compound; case; functional; remark; ¹⁷O quadrupole coupling C_Q (eQV_zz/h) [MHz]; quadrupole asymmetry parameter η
amorphous InGaZnO4; "O atom (bonded to 1 In, 1 Ga and 1 Zn; to 2 In, 1 Ga and 1 Zn without the defect; 1.97 Å from the defect) at an O vacancy (charge +2; the missing O was bonded to 1 In, 1 Ga and 2 Zn; nearest metals Zn at 1.9 Å, Ga at 2.4 Å, Zn at 2.5 Å, In at 2.6 Å and Ga at 3.4 Å)"; r2SCAN; "such values missed their lab check; a learned potential made the glass; includes a lasting rearrangement of the glass"; 4.85; 0.85